BaSrHf2O6 (P4/mmm), -0.75% biaxial strain in the (001) plane / rSCAN / theoretical minimum direct band gap 4.513 eV
copper indium gallium oxide (Cu₂InGaO₄) (P3̄m1), -2% uniaxial strain parallel to [0001] / DFT (PBEsol) / theoretical minimum direct band gap 1.093 eV
alpha-tin monoselenide (Pnma), under +3.6% shear between [001] and [100] / HSE06@PBE (remark: doubtful: the step to a band edge, which was taken from another method's bands, may not hold here) / theoretical minimum direct band gap 1.197 eV; vs experimental value: unstrained SnSe (Pnma): smallest direct gap 1.3 eV (bulk)
zirconium germanate (ZrGeO₄) (P4̄m2), constrained to the ZrHfO₄ lattice / HSE06@PBE / theoretical minimum direct band gap 1.520 eV